## CdHg5S6 in No. 1, substitutional Ag impurity at the Cd site, 1 out of 4
r²SCAN+D3(BJ) results
net magnetic moment of the simulation cell (spin only): 1 μB
maximum spin magnetic moment on a single atom: 0.207 μB

## MgAg2SnS4 in P-42m, As substituting for S, 1 in 16
BLYP results
net magnetic moment of the simulation cell (spin only): 1 μB
maximum spin magnetic moment on a single atom: 0.437 μB

## MgZn3S4 in No. 156, substitutional P impurity at the S site (site 7 of 8), 1 out of 24
r²SCAN results
net magnetic moment of the simulation cell (spin only): 1 μB
maximum spin magnetic moment on a single atom: 0.462 μB

## LiBa2CuP2 in P-6m2, Zn substituting for Li, 1 in 4
TASK results
remark: doubtful: the moment doesn't fit the electron count, so bands are partly filled on this k-mesh
net magnetic moment of the simulation cell (spin only): 0.890 μB
maximum spin magnetic moment on a single atom: 0.087 μB

## Ba2UZnO6 in No. 225, neutral vacant U site, 40-atom host supercell
LDA+U results
remark: doubtful: the moment doesn't fit the electron count, so bands are partly filled on this k-mesh
net magnetic moment of the simulation cell (spin only): 0.670 μB
maximum spin magnetic moment on a single atom: 0.044 μB

## nickel oxide in No. 166, substitutional vanadium impurity at the Ni site, 1 out of 26
GGA-PBEsol results
remark: doubtful
net magnetic moment of the simulation cell (spin only): 0.422 μB
maximum spin magnetic moment on a single atom: 1.571 μB

## BaCrSn2F8 in P-1, In substituting for Sn, 1 in 6
r²SCAN+rVV10 results
net magnetic moment of the simulation cell (spin only): 11 μB
maximum spin magnetic moment on a single atom: 3.125 μB

## In2GaP2As in No. 8, neutral vacant P site (site 1 of 4), 36-atom host supercell
r²SCAN results
remark: doubtful
net magnetic moment of the simulation cell (spin only): 0.500 μB
maximum spin magnetic moment on a single atom: 0.074 μB